{"compound": "(10-10)-oriented layered hexagonal aluminum nitride surface", "system": "11.4 Å thick layer", "method": "PBE0@PBE", "ionization energy [eV]": 5.8, "measured": "AlN (P63mc): ionisation energy = 9.5 eV (air-exposed epitaxial film, unchanged after sputter and anneal, synchrotron ARUPS)"}
{"compound": "(001)-oriented aragonite-type strontium carbonate surface", "system": "12.7 Å thick layer", "method": "HSE06", "electron affinity χ [eV]": 0.9}
{"compound": "monoclinic HfSn4S10", "space_group": "C2/m", "system": "two-dimensional structure, 2 ML", "method": "HSE06", "remark": "doubtful: the k-mesh, or the interpolation on it, may be too coarse", "ionization energy [eV]": 7.3}
{"compound": "Fe2PtPd", "space_group": "Pmmm", "method": "PET-OMat-S (machine-learned potential)", "V/N [Å³ per atom]": 13}
{"compound": "LaAu3", "system": "(0001) surface slab, approximately 7 Å thick", "method": "revPBE", "theoretical VBM–CBM gap [eV]": 0.0}
{"compound": "Na2MnCl4", "space_group": "Pbam", "system": "(010) surface, 18.1 Å film", "method": "PBE", "E_surf [J/m^2]": 0.2}
{"compound": "monoclinic Sn7ZnO8", "space_group": "Cm", "method": "SevenNet-0+D3(BJ) (machine-learned potential)", "enthalpy of formation [eV atom⁻¹]": -1.4}
{"compound": "ZrO2", "space_group": "Pnma", "system": "(001) surface, 14.5 Å film", "method": "r2SCAN", "ionization energy [eV]": 6.4}
{"compound": "(101)-oriented tetragonal LaRu2P2 surface", "space_group": "I4/mmm", "system": "7.6 Å thick layer", "method": "PW91", "remark": "doubtful: it includes the strain energy of another functional's geometry", "E_surf [J/m^2]": 1.5}
{"compound": "orthorhombic PdPt5Ge3", "space_group": "Amm2", "method": "PBE", "enthalpy of formation [eV atom⁻¹]": -0.3}
{"compound": "MoWSe3Te", "space_group": "P3m1", "system": "As substituting for Se (site 4 of 6), 1 in 18", "method": "PET-MAD-S 1.6 (machine-learned potential)", "remark": "doubtful: it includes the strain energy of another functional's geometry", "substitution energy [eV]": 1.1}
{"compound": "cubic diamond (carbon)", "system": "(110) facet, d_slab = 6.3 Å, hydrogen termination", "method": "PBE", "ionization energy [eV]": 3.3}
{"compound": "orthorhombic titanium orthosilicate (TiSiO4)", "space_group": "Cmmm", "system": "(010) facet, 12.7 Å thick layer", "method": "PBEsol", "ionization energy [eV]": 7.6}
{"compound": "(001)-oriented orthorhombic Ta2NbGe6 surface", "space_group": "C222", "system": "20.4 Å thick layer", "method": "SevenNet-0 (machine-learned potential)", "E_surf [J/m^2]": 1.1}
{"compound": "NaTaN2", "space_group": "R-3m", "system": "(11-20) surface, 7.8 Å film", "method": "r2SCAN", "theoretical direct gap E_g,dir [eV]": 1.144}
{"compound": "rhombohedral ordered Sn0.5Si0.5C", "space_group": "R3m", "method": "PET-OMAD-S (machine-learned potential)", "V/N [Å³ per atom]": 13}